DFT results

| crystal | symmetry | method | result |
|---|---|---|---|
| SrCuF5 | C2/c | r2SCAN and HSE06 | static dielectric constant 6.3 |
| MgSnAsP | I212121 | r2SCAN+rVV10 | highest mode slope 9.8 cm-1/GPa; highest mode Gruneisen parameter 1.69; least Gruneisen parameter of modes from 50 cm-1 -1.8; bulk modulus 59 GPa |